[HSE06+rVV10 on r2SCAN+rVV10 geometries] single Co atom on freestanding 1T-HfS2 monolayer with one S vacancy in the top S layer, where it lands from above, in a periodic sheet of 47 atoms (remark: the spin state depends on the k-mesh): highest filled level relative to the vacuum (on the atom's side) = -5.00 eV, lowest empty level relative to the vacuum (on the atom's side) = -4.71 eV
[r2SCAN+rVV10] Ta single atom on pristine 1T-phase HfSe2 monolayer, free-standing, where it lands, in a periodic sheet of 48 atoms: highest filled level relative to the vacuum (on the atom's side) = -5.11 eV, lowest empty level relative to the vacuum (on the atom's side) = -4.83 eV
[HSE06+rVV10 on r2SCAN+rVV10 geometries] Pd single atom + V_Se(top) in free-standing 1H-WSe2 monolayer, where it lands from above, in a periodic sheet of 80 atoms: highest filled level relative to the vacuum (on the atom's side) = -5.48 eV, lowest empty level relative to the vacuum (on the atom's side) = -3.64 eV
[HSE06+rVV10 on r2SCAN+rVV10 geometries] one Ir atom on free-standing monolayer h-BN with a single B vacancy, at 6% biaxial tension, where it lands, in a periodic sheet of 71 atoms: highest filled level relative to the vacuum (on the atom's side) = -5.97 eV, lowest empty level relative to the vacuum (on the atom's side) = -2.73 eV
[HSE06+rVV10 on r2SCAN+rVV10 geometries] single Ru atom on free-standing monolayer 1H-MoSe2 with a V_MoSe6 vacancy complex (one Mo and its six Se neighbours missing), where it lands, in a periodic sheet of 74 atoms: highest filled level relative to the vacuum (on the atom's side) = -5.56 eV, lowest empty level relative to the vacuum (on the atom's side) = -5.11 eV
[r2SCAN+rVV10] free-standing monolayer 1T-PtS2 with one S vacancy in the upper face, in a periodic sheet of 47 atoms: highest filled level relative to the vacuum (upper face) = -6.29 eV, lowest empty level relative to the vacuum (upper face) = -5.02 eV
[HSE06+rVV10 on r2SCAN+rVV10 geometries] single Mo atom on freestanding 1T-HfS2 monolayer with one S vacancy in the top S layer, where it lands from above, in a periodic sheet of 47 atoms: highest filled level relative to the vacuum (on the atom's side) = -5.74 eV, lowest empty level relative to the vacuum (on the atom's side) = -4.51 eV
[r2SCAN+rVV10] free-standing monolayer 1H-MoSe2 with one Mo vacancy, in a periodic sheet of 80 atoms: highest filled level relative to the vacuum = -5.33 eV, lowest empty level relative to the vacuum = -4.96 eV
[HSE06+rVV10 on r2SCAN+rVV10 geometries] Ti adatom on freestanding 1H-MoS2 (monolayer) with a triple S-column vacancy around one ring, where it lands, in a periodic sheet of 75 atoms: highest filled level relative to the vacuum (on the atom's side) = -5.81 eV, lowest empty level relative to the vacuum (on the atom's side) = -4.94 eV
[r2SCAN+rVV10] Cs/1H-MoSe2 free-standing monolayer with one Se2 double vacancy, both Se atoms of a column removed (one Cs atom), where it lands, in a periodic sheet of 79 atoms: highest filled level relative to the vacuum (on the atom's side) = -4.15 eV, lowest empty level relative to the vacuum (on the atom's side) = -3.56 eV
[HSE06+rVV10 on r2SCAN+rVV10 geometries] one Au adatom on free-standing monolayer 1H-MoS2 with one Mo replaced by Re, where it lands, in a periodic sheet of 81 atoms: highest filled level relative to the vacuum (on the atom's side) = -5.06 eV, lowest empty level relative to the vacuum (on the atom's side) = -4.43 eV
[HSE06+rVV10 on r2SCAN+rVV10 geometries] one Sb atom on suspended single-layer 1H-WSe2 with a vacancy cluster of one W plus three nearest-neighbour Se atoms, cut from the top face, where it lands from above, in a periodic sheet of 77 atoms: highest filled level relative to the vacuum (on the atom's side) = -5.23 eV, lowest empty level relative to the vacuum (on the atom's side) = -4.48 eV